Computed values

According to ωB97M-V//ωB97X-D3(BJ), the gas-phase dissociation Sn(SiMe3)Cl3 → Sn(SiMe3)Cl2 + Cl (remark: not checked against measurements) has a bond strength (BDE, 0 K) of 3.75 eV. According to CCSD(T)//ωB97X-D3(BJ), the dissociation of CoClBr2 into CoClBr and Br in the gas phase (remark: not checked against measurements; some of this molecule's thresholds have a large triples correction) has a bond strength (BDE, 0 K) of 1.32 eV. According to r2SCAN-D4//ωB97X-D3(BJ), the gas-phase dissociation Zr(MeCp)2Me(OMe) → Zr(MeCp)2(OMe) + CH3 (remark: not checked against measurements) has a bond strength (BDE, 0 K) of 2.30 eV. At the PBE0-D3(BJ)//ωB97X-D3(BJ) level, the gas-phase dissociation SiBr(NMe2) → SiBr + NMe2 (remark: not checked against measurements) shows a bond strength (BDE, 0 K) of 3.85 eV.